formula, space group, case, functional, remark, result
HfVS4, C2/m, "sheet, 1 layer", PBE, -, spin polarization near EF 92.28 %; largest on-site spin moment 1.065 Bohr magnetons
tetragonal InKTe2, I4/mcm, -, PBE, -, calculated band gap Eg 1.02 eV
(010) orthorhombic CuNiCo surface, Imm2, 3.6 Å thick film, PBE, -, work function φ 4.80 eV
B27 TiSi, -, "Sb on the Si site (SbSi), sublattice concentration 1/16", PBE, -, energy of substitution 1.91 eV
monoclinic ordered Nb0.25Ta0.75O2, C2/m, -, PBE, -, mean density of states in a window of roughly ±0.4 eV centred on EF 0.409 states/eV per atom
MnP-type PdSi, -, -, PBE, -, mean density of states in a window of roughly ±0.4 eV centred on EF 0.274 states/eV per atom
CuAl2-type CrSb2, -, "neutral Sb vacancy (VSb), 24-atom host supercell, Cr-rich regime", SevenNet-l3i5 (machine-learned potential), -, E_f 0.38 eV
orthorhombic Mo2WGe6, C222, "neutral W vacancy (VW), 36-atom simulation cell", LDA, -, calculated HOMO-LUMO energy gap ΔEHL 0.000 eV
(100) MnP-type NiGe surface, -, 10.8 Å thick film, PBE, -, avg. NN distance rNN 2.376 Å; height difference between the highest and lowest nuclei in the film 10.07 Å; shortest interatomic distance d_min 2.338 Å
CsCl-type MoTa, -, -, LDA, doubtful: it includes the strain energy of another functional's geometry, alloy formation energy referenced to the Im-3m phases of molybdenum and tantalum -199.2 meV atom⁻¹
monoclinic Sc2Ge4TaNbO16, C2, -, HSE06, -, calculated band gap Eg 4.49 eV
Si2SnGe, P31m, -, PET-OMat-S (machine-learned potential), -, "largest normal-mode wavenumber at the simulation cell's Brillouin-zone center 432.2 cm-1; E_mix (ref. SiGe and SiSn, both P-6m2) 11.26 meV atom⁻¹"